DFT results

LAK on r2SCAN geometries run on a-InZnO (In:Zn = 1:1), O atom (bonded to 2 In and 2 Zn; 2.89 Å from the defect) at an O vacancy (charge 0; the missing O was bonded to 1 In and 3 Zn; nearest metals Zn at 1.4 Å, Zn at 1.8 Å, Zn at 1.9 Å, In at 2.3 Å and Zn at 3.0 Å) (remark: such values missed their lab check; a learned potential made the glass) finished: C_Q (e²qQ/h) of ¹⁷O = -2.02 MHz